HSE06 run on Mo₂S₃Se (P3m1, #156), S antisite on the Mo site (S_Mo), site 1a at 0 0 0 (remark: further charges may be stable) finished: acceptor level (0/−) above E_v = 0.73 eV, acceptor level (0/−) below E_c = 0.44 eV
r2SCAN+rVV10 with HSE06 band edges run on GaLaTe₂ (P2₁/m, #11), I substituting for Te (I_Te), site 2e at 0.7 0.25 0.42 finished: donor level (+/0) above E_v = 1.52 eV, donor level (+/0) below E_c = 0.00 eV
r2SCAN with HSE06 band edges run on Sr2TaN3 (C2/c), V on Ta's site (remark: further charges may be stable) finished: transition level (4+/+) above E_v = 0.01 eV, transition level (4+/+) below E_c = 3.50 eV, donor level (+/0) above E_v = 0.19 eV, donor level (+/0) below E_c = 3.32 eV, acceptor level (0/−) above E_v = 3.04 eV, acceptor level (0/−) below E_c = 0.47 eV
HSE06 run on h-BN (P63/mmc), Be on B's site next to a vacancy of N finished: transition level (2+/0) above E_v = 0.08 eV, transition level (2+/0) below E_c = 5.47 eV, acceptor level (0/−) above E_v = 4.43 eV, acceptor level (0/−) below E_c = 1.12 eV, double acceptor level (−/2−) above E_v = 5.52 eV, double acceptor level (−/2−) below E_c = 0.03 eV
r2SCAN with HSE06 band edges run on scheelite-type CaMoO4 (I41/a), Mo on Ca's site (remark: further charges may be stable) finished: transition level (4+/3+) above E_v = 1.21 eV, transition level (4+/3+) below E_c = 3.68 eV, triple donor level (3+/2+) above E_v = 1.97 eV, triple donor level (3+/2+) below E_c = 2.91 eV, double donor level (2+/+) above E_v = 2.79 eV, double donor level (2+/+) below E_c = 2.09 eV
r2SCAN run on wurtzite GaN (P63mc), C on Ga's site next to interstitial F (remark: C_Ga–F_i(+2) can rearrange into a lower defect; C_Ga–F_i can rearrange into a lower defect) finished: double donor level (2+/+) above E_v = -0.52 eV
r2SCAN with HSE06 band edges run on NaLuS2 (R-3m), S vacancy (remark: further charges may be stable) finished: double donor level (2+/+) above E_v = 1.81 eV, double donor level (2+/+) below E_c = 1.47 eV, donor level (+/0) above E_v = 2.62 eV, donor level (+/0) below E_c = 0.66 eV
HSE06 run on Ba₄NaO₁₂Sb₃ (Im-3m, #229), W substituting for Sb (W_Sb) (remark: further charges may be stable) finished: donor level (+/0) above E_v = 3.21 eV, donor level (+/0) below E_c = 0.37 eV